First-principles data

Crystal & Space group & System & Functional & Remark & Result & experiment \\
\hline
ordered Zr$_{0.25}$Ti$_{0.75}$Si & Cc & (001) in-plane biaxial strain of -0.75% & DFT-PBEsol & - & N(E) within ~0.4 eV of E$_F$ 0.402 states/eV per atom & - \\
ordered Ba$_{0.5}$Ca$_{0.5}$Ti$_{0.5}$Zr$_{0.5}$O$_3$ & F-43m & - & TPSS & - & V/N 13.3 Å3/atom & - \\
LaAl2ScO6 & P3m1 & - & LAK & - & effective mass of electrons 0.48 m0 & - \\
HfSnSSe$_3$ & - & nanosheet & DFT (r2SCAN) & doubtful & work function Φ 6.22 eV & - \\
Zn$_6$AuNi$_5$ & Pmmm & (100) in-plane biaxial strain of +2% & SevenNet-0 (machine-learned potential) & doubtful: it relaxed to a cell whose proportions differ from the given one's by over 8% & V/N 12.8 Å3/atom & - \\
Cu4Cl3Br & P3m1 & +2.4% uniaxial strain along [1-100] & DFT-PBEsol & doubtful & mean transverse normal strain -0.955 % & - \\
MoW$_2$TaN$_4$ & P-3m1 & - & rSCAN & - & N(E) within ~0.2 eV of E$_F$ 0.411 states/eV per atom & - \\
MoW$_2$ & P-3m1 & - & DFT-PBEsol & - & N(E) within ~0.2 eV of E$_F$ 0.499 states/eV per atom; mean magnitude of the group velocity on the Fermi surface 7.926 10⁵ m/s & - \\
CuBS2 & I-42d & +2.4% biaxial strain in the (001) plane & GLLB-SC & - & effective mass of electrons 0.42 m0 & - \\
GaAl2Sb3 & P3m1 & +2.4% biaxial strain in the (10-10) plane & PBE+SOC & - & elastic strain energy 10.08 meV/atom; average in-plane normal stress (+ tensile, − compressive) 2.139 GPa & - \\
Ca2SnTiO6 & P4/mmm & - & DFT-PBE & doubtful & harmonic average of the effective mass of holes over crystal directions 1.246 m0 & - \\
Ir$_4$ScSr & F-43m & (001) in-plane biaxial strain of +1.5% & SevenNet-l3i5 (machine-learned potential) & - & elastic strain energy 3.241 meV/atom; average in-plane normal stress (+ tensile, − compressive) 1.846 GPa & - \\
L10 PdPt & P4/mmm & - & EAM (force field) & - & wavenumber of the lowest-lying optical phonon at the Brillouin zone centre (negative if imaginary) 122.4 cm⁻¹ & - \\
Ba2TiSnO6 & Amm2 & +2.4% uniaxial strain along [100], other dimensions held & DFT-PBEsol & - & calculated minimum vertical band gap 2.354 eV & - \\
orthorhombic VCrO$_4$ & - & - & DFT-PBEsol & not the ground state & effective mass of electrons 0.96 m0 & - \\
AlCoRuTa & P4mm & (001) in-plane biaxial strain of +0.75% & PET-OMAD-S (machine-learned potential) & - & wavenumber of the lowest-lying optical phonon at the Brillouin zone centre (negative if imaginary) 143.5 cm⁻¹ & - \\
ScCuRbN$_2$ & P-4m2 & +2% uniaxial strain parallel to [100] & DFT-PBEsol & - & V/N 18.3 Å3/atom & - \\
ZnTe & R3m & - & DFT (LDA) & - & effective mass of electrons 0.08 m0 & ZnTe (F-43m): electron mass = 0.12 m_e (average weighted mass) \\
AlInO$_3$ & I4/mcm & - & DFT-PBE & - & V/N 10.2 Å3/atom & - \\
WZrO$_5$ & I4mm & at 4.5 GPa & DFT-PBEsol & - & lattice parameter a 5.279 Å; unit-cell parameter c 9.456 Å; crystal density 4.475 g/cm^3; mean NN distance 1.854 Å; shortest Zr nearest-neighbour distance 1.974 Å; longest Zr bond length in the first coordination shell 2.001 Å & - \\
In$_2$SbBi & P4mm & (001) in-plane biaxial strain of +0.75% & DFT (r2SCAN) & doubtful & N(E) within ~0.4 eV of E$_F$ 0.268 states/eV per atom & - \\
HfTi2VS8 & Pmmm & -1% biaxial strain in the (100) plane & SevenNet-0 (machine-learned potential) & - & V/N 20.0 Å3/atom & - \\
EuGeN2 & P3m1 & - & DFT-PBE & doubtful & N(E) within ~0.2 eV of E$_F$ 0.940 states/eV per atom; spin polarization P close to the Fermi level 88.57 % & - \\
Sn$_3$TiS$_6$Se$_2$ & Cm & - & DFT-PBEsol & - & lattice parameter a 12.36 Å; unit-cell parameter b 7.509 Å; unit-cell parameter c 7.181 Å; crystal density 4.511 g/cm^3; mean NN distance 2.504 Å; conventional unit cell angle β 123.6 deg & - \\